Simulation summary

r2SCAN+rVV10 predicts that the (112) surface of tetragonal SrHfO3 in I4/mcm has an E_surf of 1.7 J/m2. r2SCAN predicts that the (10-12) face of hexagonal YWN2 in P6_3/mmc, hexagonal (remark: perhaps lowered by a distortion) has an E_surf of 0.9 J/m2. r2SCAN gives cubic Fe3Ir13 in Im-3m, cubic (remark: the magnetic order is undecided) a maximum on-site magnetic moment of 3.26 Bohr magnetons, a spontaneous magnetization of 0.17 T, a modulus of the electron spin polarization P(E_F) of 1 % and an E(lowest non-FM order) − E(FM) of -81 meV per magnetic atom. r2SCAN gives TiMoC2 in P63/mmc a density of 6.91 g/cm3, a cohesive energy of 7.01 eV atom⁻¹ and a Fermi-level density of states of 0.081 per eV per atom. r2SCAN gives the (130) face of orthorhombic Zr4GaN2 in Cmcm, orthorhombic an adsorption energy of the undissociated H2 molecule with the r²SCAN meta-GGA of -0.39 eV. r2SCAN predicts that the (11-20) face of rhombohedral Ca3MoO6 in R-3, rhombohedral (remark: may be polar) has an E_surf of 1.8 J/m2. HSE06 gives orthorhombic Mg2HgS3 in Cmc2_1, orthorhombic a computed smallest direct band-gap energy E_g,dir of 2.98 eV, a computed E_gap with SO coupling of 2.97 eV, a density of 4.03 g/cm3 and an energy above the convex hull of competing phases of 12 meV/atom. r2SCAN+rVV10 predicts that the (20-1) surface of GaAl2Te3 in C2/m has a VBM depth below vacuum of 5.2 eV. r2SCAN predicts that tetragonal Ti4TaC5 in I4/m, tetragonal has a volume of 10 Å3/atom. r2SCAN predicts that tetragonal K2ZnGeSe4 in I-42m, tetragonal has a magnetic moment of 0.0 Bohr magnetons per atom. r2SCAN+rVV10 predicts that the (012) face of orthorhombic Ba2P2O7 in Pnma, orthorhombic has an E_surf of 0.8 J/m2. r2SCAN+rVV10 predicts that orthorhombic LuCo3NiB in Cmmm, orthorhombic has a magnetic moment of 0.0 Bohr magnetons per atom. r2SCAN gives the Ag_i defect in trigonal SrGe4O9 in P321, trigonal a volume change on inserting one Ag atom of 15.3 Å³ and a ΔM_tot of the cell on adding one Ag atom of 0.00 Bohr magnetons. DD-RSH-CAM with spin-orbit coupling predicts that rhombohedral MgSn2O3 in R-3, rhombohedral has a computed difference between the lowest direct and fundamental band gaps (E_dir − E_g) in DD-RSH-CAM of 1.28 eV. HSE06 gives tetragonal ReTe2Cl4 in I-4, tetragonal a computed E_gap of 3.0 eV. r2SCAN predicts that hexagonal Ti3Rh2Cd3 in P-62m, hexagonal has a formation energy of -0.4 eV atom⁻¹. r2SCAN predicts that the (11-20) surface of Fe3Co2 in R-3m has an E_surf of 2.6 J/m2. r2SCAN+rVV10 gives rhombohedral ordered ScSe0.2S0.8 in R-3m, rhombohedral a bulk modulus B_0 of 105 GPa. r2SCAN predicts that wurtzite-derived Mg2PN3 has a density of 3.12 g/cm3, an energy above the convex hull of competing phases of -244 meV/atom and a cohesive energy of 4.65 eV atom⁻¹. HSE06 gives Li24Nb7MoO32 in Cm a computed E_gap of 2.1 eV. r2SCAN+rVV10 gives the (114) face of tetragonal TaCu in P4/nmm, tetragonal an electron work function of 4.4 eV. GW (G0W0@r2SCAN) predicts that Be2Ge2As3P in C2 (start: r²SCAN) has a computed E_gap of 1.5 eV. r2SCAN+rVV10 gives monoclinic Th3Sn2N2 in C2/m, monoclinic a magnetic moment of 0.0 Bohr magnetons per atom. r2SCAN+U gives triclinic TlCa8Cr7F40 in P-1, triclinic (remark: the magnetic order is undecided) a maximum on-site magnetic moment of 2.38 Bohr magnetons, a spontaneous magnetization of 0.04 T and an E(lowest non-FM order) − E(FM) of -1 meV per magnetic atom. RPBE predicts that the (102) face of orthorhombic MoGe2 in Pnma, orthorhombic has a H adsorption energy (RPBE) of -0.07 eV, a *OH adsorption energy ΔE from RPBE of -0.18 eV and a difference in adsorption energy (H minus OH) calculated with the RPBE functional of 0.11 eV. r2SCAN predicts that NaSrBr3 in R-3 (remark: no self-trapped carrier was found) has an E_ST (electron) of 0.00 eV and an E_ST (electron localised on a metal or metalloid) of 0.00 eV. r2SCAN predicts that the (21-31) face of hexagonal GdPt2Zn3 in P6/mmm, hexagonal has an E_surf of 1.4 J/m2. r2SCAN gives orthorhombic Tc2FeSn3 in Cmmm, orthorhombic a volume of 20 Å3/atom. r2SCAN predicts that triclinic Ag8Pt(BC4N4)7(CN)4 in P1, triclinic has a formation energy of 0.3 eV atom⁻¹. r2SCANh gives cubic ordered Mg0.75Zn0.25S in P-43m, cubic a volume of 22 Å3/atom. evGW0 predicts that monoclinic Cd2ZnTe3 in Cc, monoclinic has a computed E_gap of 2.0 eV. HSE06 predicts that monoclinic AgZnGaS3 in Cm, monoclinic has a computed smallest direct band-gap energy E_g,dir of 1.93 eV, a computed E_gap with SO coupling of 1.88 eV, a density of 4.43 g/cm3 and an energy above the convex hull of competing phases of 22 meV/atom.